Compound & System & Method & d$_{mean}$(Ga) inside a domain [Å] & Mean bond distance around Ga atoms at the domain wall [Å] & Mean bond length of Ga at the moving wall's transition state [Å] \\
\hline
the 180° domain wall on (10-10) in wurtzite GaN & the zigzag inversion boundary IDB*, at -4% biaxial strain across the polar axis & r²SCAN+rVV10 & 1.906 & 1.895 & 1.887 \\